First-principles data

According to PBEsol, from the optical spectrum, B2 TlCa (wavelength: 555, thickness: 10) has a plasma energy of the free electrons of 6.43 eV.

According to r2SCAN+rVV10, from the optical spectrum, NiAc₂Po₆ (Amm2) has a plasma energy of the free electrons of 5.38 eV.

According to r2SCAN, from the optical spectrum, InCdMgLi (R3̄m) has a plasma energy of the free electrons of 6.56 eV.

According to r2SCAN, from the optical spectrum, AlB2-type NbB₂ (P6/mmm) has a plasma energy of the free electrons of 8.66 eV.